Simulation summary

- V3Fe2ZnO11 (space group P-1): r2SCAN+U volume 12.3 Å³ per atom
- AgIrB (space group Fdd2): r2SCAN interband ε2 (3 eV) 15, interband ε2 (5 eV) 7.6
- Cu2Pd6Ti (space group C2/m): r2SCAN plasma frequency 3.51 eV, rms Fermi velocity 4.28 ×10⁵ m/s, resistivity times mean free path 18.4 ×10⁻¹⁶ Ω m², lowest plasma frequency 3.07 eV, highest plasma frequency 4.21 eV, resistivity times mean free path along best axis 14.0 ×10⁻¹⁶ Ω m²
- CaSi3 (space group I4/mmm): r2SCAN electrons per atom (filled shells, Si 3p) 3.0, band centre from the Fermi level (filled shells, Si 3p) -3.72 eV